r2SCAN+rVV10 gives Rb$_{5}$AuCl$_{4}$ (rubidium gold chloride) in I4/mmm a hole mass (in the ab plane) of 0.72 m_e. r²SCAN predicts that Zr$_{2}$(AsO$_{4}$)$_{2}$(SO$_{4}$) in Cc has a hole mass (at 3° from c) of 3.3 m_e, a hole mass (along b) of 8.2 m_e and a hole mass (at 3° from the normal to the bc plane) of 38 m_e. r2SCAN+U+rVV10 gives Rb$_{2}$Cu$_{2}$MnCl$_{6}$ (rubidium copper manganese chloride) in C2/m a hole mass (along b) of 3.3 m_e, a hole mass (at 5° from a) of 6.2 m_e and a hole mass (at 5° from the normal to the ab plane) of 22 m_e. r²SCAN predicts that Ca$_{2}$InVO$_{6}$ (calcium indium vanadium oxide) in P2$_{1}$/c has a hole mass (along b) of 4.4 m_e, a hole mass (at 21° from the normal to the ab plane) of 4.4 m_e and a hole mass (at 14° from [10−1]) of 5.6 m_e. r²SCAN gives Ta$_{2}$RhIrGe$_{2}$ (tantalum rhodium iridium germanide) in Pm a hole mass (along b) of 0.82 m_e, a hole mass (at 13° from a) of 0.83 m_e and a hole mass (at 13° from the normal to the ab plane) of 0.86 m_e. r2SCAN+U predicts that ZnCrAs2O7 in P21/c has a hole mass (at 19° from the normal to the ab plane) of 7.4 m_e. r2SCAN+U gives brannerite-type CoV$_{2}$O$_{6}$ a hole mass (along b) of 7.8 m_e, a hole mass (at 34° from a) of 17 m_e and a hole mass (at 34° from the normal to the ab plane) of 33 m_e. r2SCAN+rVV10 gives Bi$_{4}$V$_{2}$O$_{11}$ (bismuth vanadium oxide) in P1 a hole mass (at 3° from b) of 2.6 m_e, a hole mass (at 7° from the normal to the bc plane) of 5.8 m_e and a hole mass (at 5° from the normal to the ab plane) of 22 m_e. r2SCAN+U+rVV10 gives LiFe2Br6 in C2/c a hole mass (at 6° from a) of 14 m_e and a hole mass (along b) of 16 m_e. r2SCAN+rVV10 gives C$_{11}$H$_{9}$N$_{3}$O in P$\bar{1}$ a hole mass (at 12° from [1−1−1]) of 5.2 m_e, a hole mass (at 25° from a) of 16 m_e and a hole mass (at 22° from b) of 18 m_e. r²SCAN predicts that Mg$_{2}$TcN$_{3}$ (magnesium technetium nitride) in P$\bar{1}$ has a hole mass (at 16° from the normal to the bc plane) of 1.3 m_e, a hole mass (at 8° from c) of 2.2 m_e and a hole mass (at 8° from the normal to the ac plane) of 6.8 m_e. r2SCAN+rVV10 predicts that MgGa$_{2}$Te$_{3}$Se in P1 has a hole mass (at 16° from [1−1−1]) of 0.37 m_e, a hole mass (at 18° from [110]) of 0.92 m_e and a hole mass (at 12° from [101]) of 4.1 m_e. r2SCAN+rVV10 predicts that HgCdBr3 in C2/m has a hole mass (at 11° from the normal to the ab plane) of 0.84 m_e, a hole mass (at 11° from a) of 2.6 m_e and a hole mass (along b) of 3.1 m_e. r2SCAN+rVV10 gives CsPdI2Br6 in C2 a hole mass (at 4° from a) of 4.1 m_e, a hole mass (at 4° from the normal to the ab plane) of 14 m_e and a hole mass (along b) of 23 m_e. r2SCAN+rVV10 predicts that CsRbPtS$_{2}$ (cesium rubidium platinum sulfide) in Imm2 has a hole mass (along a) of 0.82 m_e, a hole mass (along b) of 1.1 m_e and a hole mass (along c) of 2.9 m_e. r2SCAN+U predicts that ZnVF$_{6}$ (zinc vanadium fluoride) in C2/m has a hole mass (at 21° from the normal to the ab plane) of 14 m_e, a hole mass (along b) of 23 m_e and a hole mass (along [10−1]) of 32 m_e. r²SCAN predicts that ScZrTaO6 in P42nm has a hole mass (in the ab plane) of 1.9 m_e and a hole mass (along c) of 2.3 m_e. r2SCAN+rVV10 predicts that C$_{10}$H$_{5}$FN$_{2}$ in P$\bar{1}$ has a hole mass (at 20° from [101]) of 1.7 m_e, a hole mass (at 2° from b) of 3.7 m_e and a hole mass (at 17° from [10−1]) of 10 m_e. r2SCAN+rVV10 predicts that CsRb(O$_{2}$)Cl in Cm has a hole mass (along b) of 3.2 m_e and a hole mass (along a) of 3.8 m_e. r²SCAN predicts that Pb$_{4}$CmF$_{11}$ in R3m has a hole mass (in the ab plane) of 11 m_e. r2SCAN+rVV10 gives Rb2UTe2Se in C2/m, No. 12 a hole mass (along a) of 3.8 m_e and a hole mass (along b) of 29 m_e. r²SCAN predicts that DyErO$_{2}$S in P3m1 has a hole mass (in the ab plane) of 0.76 m_e and a hole mass (along c) of 5.5 m_e. r²SCAN gives HgZnO2 in Pna21 a hole mass (along b) of 1.9 m_e, a hole mass (along a) of 6.5 m_e and a hole mass (along c) of 21 m_e. r2SCAN+rVV10 gives Rb$_{3}$HoY$_{2}$Se$_{6}$ (rubidium holmium yttrium selenide) in C2/m a hole mass (along b) of 0.53 m_e, a hole mass (along a) of 0.53 m_e and a hole mass (normal to the ab plane) of 3.5 m_e. r2SCAN+rVV10 predicts that needle-like SrHfSe$_{3}$ in Pnma has a hole mass (along a) of 0.27 m_e, a hole mass (along b) of 0.44 m_e and a hole mass (along c) of 1.2 m_e. r²SCAN gives YZn$_{3}$As$_{3}$ (yttrium zinc arsenide) in Pnma a hole mass (along b) of 0.27 m_e, a hole mass (along c) of 0.44 m_e and a hole mass (along a) of 1.2 m_e. r²SCAN gives Rb2Ga2O(OH)6 in Aea2 a hole mass (along b) of 8.6 m_e, a hole mass (along a) of 41 m_e and a hole mass (along c) of 45 m_e. r2SCAN+rVV10 predicts that ordered CuI$_{0.5}$Br$_{1.5}$ in Pm has a hole mass (along a) of 0.67 m_e and a hole mass (along b) of 1.4 m_e. r2SCAN+rVV10 gives C$_{16}$H$_{15}$NO$_{2}$ in P$\bar{1}$ a hole mass (at 6° from [011]) of 2.9 m_e, a hole mass (at 25° from the normal to the bc plane) of 18 m_e and a hole mass (at 7° from [11−1]) of 32 m_e. r2SCAN+rVV10 gives KCeAgSe$_{3}$ (potassium cerium silver selenide) in P2$_{1}$/m a hole mass (along b) of 0.47 m_e and a hole mass (at 3° from a) of 23 m_e. r2SCAN+rVV10 predicts that PbSnCl6 in R-3 has a hole mass (in the ab plane) of 2.4 m_e and a hole mass (along c) of 4.2 m_e. r2SCAN+rVV10 predicts that TlAgSn$_{2}$Cl$_{6}$ (thallium silver tin chloride) in P1 has a hole mass (at 18° from c) of 1.1 m_e, a hole mass (at 15° from [1−10]) of 1.6 m_e and a hole mass (at 9° from [11−1]) of 4.7 m_e.